Calculated properties

the reaction CH3NHCH* → CH3NHC* + H* on Mo(110) by harmonic transition-state theory on r²SCAN+rVV10//rev-vdW-DF2 (remark: the same calculation in rev-vdW-DF2 missed its lab check on barriers) -> lg(k_fwd/s⁻¹) at 200 °C 10.4, lg(k_fwd/s⁻¹) at 300 °C 10.9, lg(k_fwd/s⁻¹) at 400 °C 11.2, log10 kb (s⁻¹ per site, unit coverages) at 300 °C 4.6
the reaction Si(CH3)3* → Si(CH3)2* + CH3* on Ru(0001) by harmonic transition-state theory on optB88-vdW//rev-vdW-DF2 (remark: the same calculation in rev-vdW-DF2 missed its lab check on barriers) -> lg(k_fwd/s⁻¹) at 200 °C 10.6, lg(k_fwd/s⁻¹) at 300 °C 11.0, lg(k_fwd/s⁻¹) at 400 °C 11.2, log10 kb (s⁻¹ per site, unit coverages) at 300 °C 6.6
bond scission of adsorbed CHCCHCCH that gives CHCCH* and CHC* on the Al-terminated (100) surface of RuAl by harmonic transition-state theory on RPBE//rev-vdW-DF2 (remark: no saddle was found on the path) -> lg(k_fwd/s⁻¹) at 200 °C -4.6, lg(k_fwd/s⁻¹) at 300 °C -1.3, lg(k_fwd/s⁻¹) at 400 °C 1.0, log10 kb (s⁻¹ per site, unit coverages) at 300 °C 2.9
the reaction CH2CO* → CHCO* + H* on Rh(111) by harmonic transition-state theory on r²SCAN+rVV10//rev-vdW-DF2 (remark: the same calculation in rev-vdW-DF2 missed its lab check on barriers; the slab's lower magnetic state isn't used) -> lg(k_fwd/s⁻¹) at 200 °C 8.9, lg(k_fwd/s⁻¹) at 300 °C 9.7, lg(k_fwd/s⁻¹) at 400 °C 10.3, log10 kb (s⁻¹ per site, unit coverages) at 300 °C 6.8, log10 of the reactive uptake coefficient per gas-surface collision at T = 300 °C 0.0
reaction Ir(C2H4)(Cp)* → Ir(Cp)* + C2H4* on Ir(211) by harmonic transition-state theory on r²SCAN+rVV10//rev-vdW-DF2 (remark: the same calculation in rev-vdW-DF2 missed its lab check on barriers) -> lg(k_fwd/s⁻¹) at 200 °C 11.3, lg(k_fwd/s⁻¹) at 300 °C 11.7, lg(k_fwd/s⁻¹) at 400 °C 12.0, log10 kb (s⁻¹ per site, unit coverages) at 300 °C 2.3